We ran a dielectric-dependent hybrid with spin–orbit coupling on the interface of Ba0.5Sr0.5Ti0.5Ge0.5O3 with AgTaO3, strained to AgTaO3 (001) and found that its valence band offset E_v(first layer) − E_v(second layer) is -0.456 eV, its computed band gap of the first layer is 4.475 eV and its computed band gap of the second layer is 3.324 eV.